Computed values

W2Ta2O11 (R-3m); PET-OMAD-S+D3(BJ) (machine-learned potential); volume 15.3 Å³ per atom
Ag2TeI6 (P-31m); PET-OMat-S+D3(BJ) (machine-learned potential); volume 35.4 Å³ per atom
Co6MnV (Amm2); DFT (r2SCAN); volume 10.2 Å³ per atom
AlV5 (Cmmm); DFT (r2SCAN); volume 13.6 Å³ per atom
Yb2Ni4AsP3 (Amm2); GAM; volume 13.9 Å³ per atom
NiCoTi2Si2 (Pmc21); r2SCAN+rVV10; volume 12.8 Å³ per atom
Cs2MgBr2Cl2 (I4/mmm); DFT (LDA); volume 30.5 Å³ per atom
CuNi2Ru2Fe (C2); PET-OMat-S (machine-learned potential) (remark: not the ground state); volume 12.1 Å³ per atom
Cu4C4N4Se3S (Cm); PET-OMAD-S (machine-learned potential); volume 18.5 Å³ per atom
Al8NiTa2Nb (Fmmm); DFT (r2SCAN); volume 15.4 Å³ per atom
SnCdCu2Te4 (Fmm2); SG4; volume 29.4 Å³ per atom
HfZr2TiS2O6 (C2); rMS-RPBEl; volume 17.1 Å³ per atom
ZnCdHg2S3Se (Pm); hybrid DFT (HSE06); volume 25.0 Å³ per atom
Zn3S2Te (Imm2); r2SCAN+SOC; volume 22.3 Å³ per atom
AgNaF2 (R-3m); DFT (r2SCAN); volume 15.0 Å³ per atom
Cu4Mg2SiGeSe4S4 (Amm2); PET-OMAD-S+D3(BJ) (machine-learned potential); volume 19.5 Å³ per atom